Simulation summary

Within hybrid DFT (HSE06), trigonal ordered Sn0.25Si0.25Ge0.5 (P3m1, no. 156) is found to have a D(E) averaged from about 0.2 eV below to about 0.2 eV above E_F of 0.012 states/eV per atom.